Calculated properties

crystal & space group & case & functional & remark & result \\
\hline
HfTiSe4 & P2/m & V substituting for Ti, 1 in 4 & r2SCAN meta-GGA & - & electronic density of states near the Fermi level (within about 0.4 eV) 0.237 states/eV per atom; spin polarisation in the vicinity of the Fermi level 42.89 %; total spin magnetic moment of the cell 1.47 Bohr magnetons; largest atomic spin magnetic moment 1.610 Bohr magnetons \\
Ti$_2$Co$_2$Cu$_2$GaAl & P$\bar{4}$m2, tetragonal & V$_{\mathrm{Ti}}^{0}$ (site 2 of 2), 32-atom simulation cell & r2SCAN meta-GGA & - & electronic density of states near the Fermi level (within about 0.4 eV) 0.719 states/eV per atom \\
K4MnCl6 & Im-3m & neutral Cl vacancy, 44-atom cell, from the pure elements & HSE06 hybrid DFT & doubtful: it includes the strain energy of another functional's geometry & defect formation energy 4.36 eV \\
La2Ni4Sb2CN & C2/m & - & MACE-MPA-0 (machine-learned potential) & - & atomic volume 16.7 Å3/atom \\
InAl$_2$BAs$_4$ & R3m, rhombohedral & - & PET-OMAD-S (machine-learned potential) & - & c$_{44}$ 30.19 GPa; Poisson's ratio (Hill) 0.291; Vickers hardness (empirical model) 5.123 GPa; polycrystalline longitudinal elastic wave velocity v$_l$ 5.025 km s⁻¹; transverse sound velocity v$_t$ of the polycrystalline aggregate 2.728 km s⁻¹; θ$_D$ from the mean sound velocity 324.3 K \\
Rb$_3$TiCl$_6$ & R$\bar{3}$, rhombohedral & - & r2SCAN meta-GGA & - & atomic volume 32.0 Å3/atom \\
RhPt5Pd4 & P4/mmm & - & PET-MAD-S 1.6 (machine-learned potential) & - & min. optical phonon freq. at Γ (imag. as negative) 29.97 cm^-1 \\
Hf$_2$CSb & R$\bar{3}$m, rhombohedral & Si$_{\mathrm{Sb}}$, 1 out of 7 & optB88-vdW & doubtful: it includes the strain energy of another functional's geometry & substitution energy E$_{sub}$ 0.05 eV \\
double perovskite MgLa$_2$ZrO$_6$ & - & Sc$_{\mathrm{Zr}}$, 1 out of 4 & RS-DDH & - & total spin magnetic moment of the cell 1 Bohr magnetons; largest atomic spin magnetic moment 0.198 Bohr magnetons \\
Na$_6$Np$_2$O$_7$N & Cmmm, orthorhombic & dopants on nearby sites & DFT (PBEsol) & - & closest separation of the N atom pair 2.596 Å \\
Sc2Ir3Rh3B4 & P2/m & Pt substituting for Ir (site 1 of 2), 1 in 6 & BEEF-vdW & - & electronic density of states near the Fermi level (within about 0.4 eV) 0.414 states/eV per atom \\
(100)-oriented ZnIn$_5$Ga$_4$ surface & C2/m, monoclinic & film 8.4 angstroms in thickness & SG4 & - & WF 3.90 eV \\
Mg5Sc3 & I4/mmm & neutral Sc vacancy (14-fold site), 32-atom cell & SCAN & - & electronic density of states near the Fermi level (within about 0.4 eV) 0.807 states/eV per atom \\
Rh$_4$Cu$_2$Ag$_3$ & Immm, orthorhombic & - & r2SCAN meta-GGA & - & calculated density 10.98 g/cc; average nearest-neighbor distance ⟨d$_{NN}$⟩ 2.661 Å; unit cell dimension a 3.813 Å; unit cell dimension b 8.148 Å; lattice parameter c 8.398 Å; mean interatomic distance between copper and its 12 nearest neighbouring atoms 2.726 Å \\
La$_3$InO$_3$ & C2/m, monoclinic & - & r2SCAN meta-GGA & - & unit cell dimension a 14.90 Å; unit cell dimension b 4.026 Å; lattice parameter c 12.61 Å \\
NaSrVF$_6$ & P312, trigonal & neutral vanadium self-interstitial, 27-atom simulation cell & r2SCAN meta-GGA & - & displacement d$_{max}$ of the most displaced host atom 0.362 Å \\
(001)-oriented Pt$_2$Cu surface & I4/mmm, tetragonal & film 11.2 angstroms in thickness & MEAM (force field) & - & surface energy σ 2.08 J m⁻² \\
(110)-oriented Y$_3$CoTe surface & P2$_1$/m, monoclinic & film 3.5 angstroms in thickness & r2SCAN meta-GGA & doubtful: it includes the strain energy of another functional's geometry & surface energy σ 1.00 J m⁻² \\
1T-TaS2 & P-3m1 & sheet, 5 layers & vdW-DF-cx & - & electronic density of states near the Fermi level (within about 0.2 eV) 0.542 states/eV per atom \\
Sn$_3$ZnO$_4$ & Amm2, orthorhombic & - & optB86b-vdW+U & - & m$_h$* (harmonic average over directions) 0.827 m_0 \\
AgCd$_2$AlTe$_4$ & I$\bar{4}$2m, tetragonal & - & DD-RSH-CAM & - & computed largest gap near E$_F$ 1.964 eV; computed HOMO-LUMO energy gap ΔE$_{HL}$ 1.964 eV \\
ScAgGa & P31m, trigonal & V$_{\mathrm{Ga}}^{0}$, 27-atom simulation cell & DFT (PBEsol) & - & electronic density of states near the Fermi level (within about 0.4 eV) 0.592 states/eV per atom \\
Sc$_2$Co$_3$Ga & R$\bar{3}$m, rhombohedral & O$_{\mathrm{i}}^{0}$, 24-atom simulation cell & r2SCAN+rVV10 & - & electronic density of states near the Fermi level (within about 0.4 eV) 0.734 states/eV per atom; spin polarisation in the vicinity of the Fermi level -33.19 %; total spin magnetic moment of the cell 11.86 Bohr magnetons; largest atomic spin magnetic moment 1.556 Bohr magnetons \\
TaNbC2 & I41/amd & - & r2SCAN meta-GGA & - & unit cell dimension a 4.473 Å; lattice parameter c 8.944 Å; calculated density 11.06 g/cc; average nearest-neighbor distance ⟨d$_{NN}$⟩ 2.222 Å; shortest interatomic contact 2.217 Å \\